formula	space group	theory	formation enthalpy [eV atom⁻¹]
PdSnSe	P2₁3	r²SCAN+rVV10	-0.5